Compound  Space group  Case  Functional  Remark  Theoretical E_gap [eV]  experimental value
Ga4Se3S  P3m1  +2% uniaxial strain along [1-100], other dimensions held  HSE06@PBE  -  1.4  -
AgNS2  Imm2, orthorhombic  -  TPSS  -  0.0  -
WBiF  P-6m2, hexagonal  at a pressure of 1 GPa  LDA (VWN)  -  0.0  -
LiCaGa  P-6m2, hexagonal  -2.4% isotropic strain within the (0001) plane  r²SCAN  -  0.0  -
KCO2  Pbam, orthorhombic  applied [010]–[001] shear of +1.5%  HSE  -  4.5  -
moissanite-6H (SiC)  -  +1% isotropic strain within the (0001) plane  GGA-PBE  -  2.0  unstrained SiC (6H, P63mc): band gap = 3.0 eV (indirect)
TiSi3O8  P3m1, trigonal  +2.4% [1-100] uniaxial strain, lateral dimensions fixed  LDA  -  4.1  -
NiO  Fm-3m, cubic  -0.8% isotropic strain within the (110) plane  LDA  not the ground state  0.0  unstrained NiO (Fm-3m): band gap = 3.55 eV (dip-coated, fired at 400 C)
Zn2SSe  P3m1  -  GLLB-SC  -  2.4  -
tetragonal perovskite PbTiO3  -  +1.2% uniaxial deformation along [001]  HSE  -  3.3  -
MgCdTe2  P3m1  -1.5% biaxial strain in the (0001) plane  r²SCAN  -  1.9  -
GeBi2Te4  -  freestanding sheet  HSE06@PBE  -  0.8  -